Simulation summary

compound & symmetry & case & functional & remark & total magnetic moment per cell [Bohr magnetons] & highest spin magnetic moment among all atomic sites [Bohr magnetons] \\
\hline
In3GaSe4 & P3m1 & neutral In vacancy (site 3 of 3), 32-atom cell & DFT-LDA & doubtful: the moment doesn't fit the electron count, so bands are partly filled on this k-mesh & 0.523 & 0.048 \\
Mg$_5$CdO$_6$ & C2/m & neutral Mg-site vacancy (site 2 of 3), 36 atoms per supercell & RPBE & - & 2 & 0.217 \\
In$_2$GaAl$_3$N$_6$ & P3m1 & C on the N site (site 4 of 6), site fraction 1/18 & DFT (r2SCAN) & - & 1 & 0.399 \\
In$_5$P$_4$As & Cm & neutral P-site vacancy (site 4 of 4), 30 atoms per supercell & PBE+D3 & doubtful & 0.007 & 0.001 \\